According to DFT (PBEsol), the point defect Na$_{Sr}$ (12-fold site) in Ruddlesden–Popper Sr$_{3}$Ti$_{2}$O$_{7}$ (space group I4/mmm) (on 1 of 6 sublattice sites) has a theoretical widest gap near the Fermi level of 1.906 eV and a theoretical gap between filled and empty levels of 0.000 eV. Measurements on undoped Sr3Ti2O7 (layered perovskite, I4/mmm) find a band gap of 3.2 eV.
At the PET-OMAD-S (machine-learned potential) level, the (1 1 0) surface plane of MoPt$_{4}$ (space group I4/mmm) (3.9 Å thick film) shows a surface energy of 2.35 J/m².
At the r2SCAN meta-GGA level, the (1 0 0) surface plane of HfZr$_{5}$N$_{5}$ (space group C2/m) (4.8 Å thick film) shows a work function of 2.93 eV.
According to r2SCAN meta-GGA, the (1 1 0) surface plane of Ga$_{7}$Al$_{3}$ (space group C2/m) (11.5 Å thick film) has a density of states within about 0.2 eV of the Fermi level of 0.339 states/eV per atom.
At the DFT (PBEsol) level, NbV$_{2}$C (space group Cmcm) shows a volume of 11.6 Å³ per atom.
According to HSE06 hybrid DFT, the point defect V$_{S}^{0}$ (next to 3 In) in In$_{3}$GaSeS$_{3}$ (space group Pm) (32-atom simulation cell) has a theoretical widest gap near the Fermi level of 1.811 eV and a theoretical gap between filled and empty levels of 1.811 eV.
At the HSE06 hybrid DFT level, CoPt$_{2}$Ni$_{9}$ (space group P$\bar{3}$m1) shows a theoretical band gap of 0.00 eV.
At the DFT-LDA level, RbGeVCl$_{6}$ (space group P312) shows a magnetic moment of 0.22 μB per atom.